{"compound": "nitrogen incorporated in place of oxygen in an amorphous Ga-Zn-O network (Ga-to-Zn ratio of 2 to 1)", "system": "charge 0, with N bonded to Ga at 1.89 Å, Zn at 1.96 Å, Ga at 2.01 Å", "method": "r²SCAN", "remark": "a learned potential made the glass", "net charge on that N (Bader partitioning) [e]": -1.13}